Computed values

At the SevenNet-0+D3(BJ) (machine-learned potential) level, In₂GaAsSb₂ in P3m1, trigonal (ε_biax = +1.5% in the (0001) plane, all other strains zero) shows an energy relative to the unstrained cell of 3.938 meV/atom and a mean in-plane stress, positive in tension of 1.322 GPa.
At the PBEsol level, CrCu3Te4 in P-43m shows an elastic constant C44 of 17.04 GPa, a highest zone-centre vibration of the computed cell of 268.5 cm⁻¹, a largest spin moment on one atom of 1.540 μB, a Poisson's ratio (Hill average) of 0.274, a longitudinal speed of sound in a polycrystal of 2.813 km/s and a transverse speed of sound in a polycrystal of 1.569 km/s.
According to PBEsol, BeS in P4₂/mnm, tetragonal has a highest zone-centre vibration of the computed cell of 629.9 cm⁻¹.
At the r2SCAN+D3(BJ) level, Hf₂SnSSe₅ in P3m1, trigonal (uniaxially strained by +1.6% along [112̄0]) shows a mean transverse strain of -0.337 %.
According to r2SCAN+rVV10, ZrPtPd₂ in P4/mmm, tetragonal has an energy of formation of -0.96 eV per atom.
At the PBEsol level, Mg₂Hf₄CN in P3̄m1, trigonal (constrained to the Mg₂Ti₄CN lattice) shows a resistivity at 300 K of 28.6 μΩ cm.
According to r2SCAN, ordered MgS₀.₂₅Te₀.₂₅Se₀.₅ in Amm2, orthorhombic has a volume of 27.1 Å³ per atom.
According to PET-MAD-S 1.6 (machine-learned potential), Ca2CdCuGa6 in C222 has a highest zone-centre vibration of the computed cell of 248.3 cm⁻¹ and an energy of mixing from CaCdGa3 and CaCuGa3 in the I-4m2 structure of -1.595 meV/atom.